Calculated properties

- gallium(III) nitride, cobalt interstitial defect (Coᵢ), charge +2, spin 3/2, about C3v symmetry, nucleus: N with 4 Ga at 1.98 to 2.00 Å, 2.41 Å from the atom with the most spin, mean of 3 alike: DD-PBE0 on HSE06 geometries ¹⁴N isotropic hyperfine coupling constant 4.84 MHz, axial part b of the ¹⁴N hyperfine interaction (A∥ = a_iso + 2b) 1.20 MHz, quadrupolar coupling constant C_Q for nitrogen-14 -0.65 MHz, spin density integrated over the atom's Voronoi cell 0.051 electrons
- beta-silicon nitride, carbon on the silicon site (C_Si), charge -3, spin 1/2, about C1 symmetry, nucleus: N with 3 Si at 1.66 to 1.89 Å, 2.51 Å from the atom with the most spin: PBEsol on HSE06 geometries (remark: this charge is never the stable one) ¹⁴N isotropic hyperfine coupling constant 8.06 MHz, axial part b of the ¹⁴N hyperfine interaction (A∥ = a_iso + 2b) 2.18 MHz, quadrupolar coupling constant C_Q for nitrogen-14 -1.74 MHz, spin density integrated over the atom's Voronoi cell 0.041 electrons
- wurtzite AlN (P63mc), B on Al's site next to a vacancy of Al, charge 0, spin 3/2, about C1 symmetry, nucleus: N with 1 B at 1.59 Å and 2 Al at 1.93 to 1.94 Å, with the most spin: PBEsol on HSE06 geometries ¹⁴N isotropic hyperfine coupling constant 6.88 MHz, axial part b of the ¹⁴N hyperfine interaction (A∥ = a_iso + 2b) 10.7 MHz, quadrupolar coupling constant C_Q for nitrogen-14 3.72 MHz, spin density integrated over the atom's Voronoi cell 0.694 electrons
- zincblende boron nitride, oxygen on the nitrogen site (O_N), charge 0, spin 1/2, about Td symmetry, nucleus: N with 4 B at 1.56 to 1.57 Å, 4.6 Å from the atom with the most spin, mean of 8 alike: r²SCAN on HSE06 geometries (remark: this charge is never the stable one; may not be the lowest state of this charge; not fully relaxed; the cell is far too small for this state; in a test radical the isotropic part was over 25% off the all-electron value) ¹⁴N isotropic hyperfine coupling constant 8.90 MHz, axial part b of the ¹⁴N hyperfine interaction (A∥ = a_iso + 2b) 0.01 MHz
- sinoite (disilicon dinitride oxide), aluminum–hydrogen complex (Al_Si–Hᵢ), charge +1, spin 1/2, about C1 symmetry, nucleus: N with 2 Si at 1.77 Å and 1 Al at 1.88 Å, with the most spin: r²SCAN on HSE06 geometries (remark: in a test radical the isotropic part was over 25% off the all-electron value) ¹⁴N isotropic hyperfine coupling constant 34.4 MHz, axial part b of the ¹⁴N hyperfine interaction (A∥ = a_iso + 2b) 28.5 MHz